Calculated properties

formula & system & functional & remark & net Cu loading per cycle at T = 100 °C [atoms/nm²] \\
\hline
thermal ALD of Cu on Cu(111) from Cu(hfac)(cod), then CH3CH(CH3)OH & doses: 10 Pa for 2 s then 100 Pa for 10 s, with 5 s purges, cod: 1,5-cyclooctadiene, hfac: hexafluoroacetylacetonate & a mean-field microkinetic model on r2SCAN+rVV10//rev-vdW-DF2 (worse than guessing on published processes) & this model missed its lab check; the precursor already loosens a ligand as it lands; the model has no sink for the precursor's carbon, so any that stays limits growth; unlimited, CVD-like growth from an endless supply of gas; not yet steady & 1.1 \\